Task: estimate the PBEsol on HSE06 geometries result for a Ga antisite on the P site in zinc-blende GaP (charge 0, spin 1, about C3v symmetry, nucleus: P with 4 Ga at 2.33 to 2.36 Å, 4.0 Å from the atom with the most spin, mean of 3 alike) (remark: the ground state is unsure; the isotropic part lacks core polarization; in a test radical the isotropic part was over 25% off the all-electron value).
Answer: isotropic ³¹P hyperfine coupling a 6.86 MHz and axial ³¹P hyperfine coupling b (A∥ = a + 2b) 4.55 MHz